Au5As in Amm2 was studied in r2SCAN meta-GGA, where its unscreened Drude ħω_p equals 5.70 eV, its lowest principal unscreened plasma frequency equals 5.29 eV, its energy of the lowest-lying plasmon equals 10.83 eV, its localized surface plasmon resonance quality factor −ε1/ε2 at 633 nm equals 0.86, its solar absorptance of an opaque sample equals 30 % and its luminous transmittance T_lum for a 10 nm thin film equals 25 %.
Within r2SCAN meta-GGA, CaSc2Pd3 in P4/mmm is found to have an enthalpy of formation of -0.85 eV atom⁻¹.
Within r²SCAN+U, Mg3Ti4(PO4)6 in P-1 is found to have a modulus of elasticity in shear of 61.7 GPa, a modulus of elasticity in tension of 157 GPa, a Poisson coefficient of 0.27, a density of 3.31 g/cm³, an inverse volume compressibility of 114 GPa and an elastic anisotropy (universal index) of 0.48.
Within r2SCAN meta-GGA, Mn5As in Cmmm is found to have a stiffness coefficient c44 of 66.4 GPa, a stiffness coefficient c55 of 61.6 GPa and a stiffness coefficient c66 of 65.7 GPa.